With r²SCAN+rVV10, we obtain for the reaction Cl* + H* → HCl(g) (recombinative desorption) at neighbouring atoms of two dimers in one row (Ge-Cl and Ge-H) on otherwise clean Si(001)-2×1, with its top two layers of Ge (2.36 nm² surface cell) (remark: a state with two lone dangling bonds may have a lower, spin-polarized form) a zero-point correction to the reaction energy (to the separated products) of -0.06 eV.
With r²SCAN+rVV10, we obtain for the reaction AsH* → As* + H* (decomposition of an adsorbed fragment; the group's H moves to a surface Si atom that is three or more bonds from its site) bridging neighbouring atoms of two dimers in one row (Si and Si) on otherwise unpassivated Si(001)-(2×1) (2.36 nm² surface cell) (remark: the path was followed in a higher electronic state; the reference surface relaxed to a lower form) a zero-point correction to the reaction energy of 0.02 eV.
With r²SCAN+rVV10, we obtain for the etch step *AlF3 + *O + HF(g) + H2O(g) → *AlF3-F + *O-H + H2O(g) (HF splitting its H-F bond over AlF3 and O, with H2O as the proton's relay) on fluorinated α-Al2O3(0001), with 15.3 bridging F per nm² (1.37 nm² surface cell) (remark: a surface atom is also pulled from its site) a zero-point correction to the reaction energy (from the separated reactants to the separated products) of 0.12 eV.
Calculations on the etch step *Hf + *OH + HBr(g) → *Hf-Br + H2O(g) (HBr turning OH into H2O) on aminated monoclinic HfO<sub>2</sub>(001) with bridging NH<sub>2</sub> at 3.8 per nm² and bridging OH at 3.8 per nm² (1.06 nm² surface cell) with r²SCAN+rVV10 (remark: other bonds change too; the surface is metastable, as it has a lower form) yield a zero-point correction to the reaction energy (from the separated reactants to the separated products) of 0.04 eV.
Calculations on the reaction W(CO)5* → W(CO)4* + CO* (further dissociation; following W(CO)6 → W(CO)5* + CO*; the grafted W is bonded to four Ru of the surface) on bare Ru(0001) (1.01 nm² cell) with r²SCAN+rVV10 (remark: the initial surface has a lower form) yield a zero-point correction to the reaction energy of 0.00 eV.
With r²SCAN+rVV10, we obtain for the etch step (*N)Si(OH)3 + H2O(g) → *NH + Si(OH)4(g) (H2O breaking the last Si-N back bond; once the site has reacted with 2 H2O) on amorphous Si<sub>3</sub>N<sub>4</sub> functionalized with NH<sub>2</sub> (4.3/nm²) and NH (4.3/nm²) (surface Si with pre-reaction bonds to O of 1.62, 1.64 and 1.64 Å and to N of 1.75 Å, of which the 1.75 Å one breaks, lateral cell area 1.16 nm²) (remark: its edge-sharing tetrahedra may be unusually reactive; one patch of a glass that a learned potential made; one site of one small amorphous model; the surface is metastable, as it has a lower form) a zero-point correction to the reaction energy (from the separated reactants to the separated products) of 0.02 eV.
Calculations on the etch step *RhCl2 + *Cl → RhCl3(g) (the Rh is an adatom, and takes Cl from the terrace) on Rh(111) + 6.0 Cl nm⁻² (terrace) (0.99 nm² surface cell) with r²SCAN+rVV10 (remark: another form of the site takes a further ligand with no barrier; r2SCAN+rVV10's magnetism here may be an artefact; the open-shell product is less sure) yield a zero-point correction to the reaction energy (to the separated products) of -0.03 eV.
Calculations on the etch step HBr(g) → Br (on 3 Re) + H (on 3 Re) (HBr breaking its H-Br bond) on clean Re(0001) (1.05 nm² surface cell) with r²SCAN+rVV10 yield a zero-point correction to the reaction energy (from the separated reactants to the product) of 0.05 eV.
With r²SCAN+rVV10, we obtain for the reaction O-SiH(NMe2)2* + O3 → O-SiH(NMe2)(NMeCH2-OOOH)* (oxidant's insertion; following O-H* + SiH(NMe2)3 → O-SiH(NMe2)2* + HNMe2; the grafted Si is bonded to one O of the surface) on α-cristobalite SiO2(101) with 4.9 single silanols per nm² (1.63 nm² cell) a zero-point correction to the reaction energy (from the separated reactants to the product) of 0.13 eV.
Calculations on the reaction Al-O + HF → Al-F + H-O of one molecule with one Al-O bond in glassy Zr<sub>2</sub>Al<sub>2</sub>O<sub>7</sub> (one reaction site chosen for a low transition state: 1.75 Å bond, attacked Al 4-fold coordinated by O, leaving O linked to 2 Al and 1 Zr, making angles of 108° and 112° with the bond) with r²SCAN+rVV10 (remark: a learned potential made the glass; other bonds change too; the molecule falls apart with no barrier; the attacked bond doesn't fully break) yield a zero-point correction to the reaction energy (from the free gas and the empty glass) of 0.12 eV.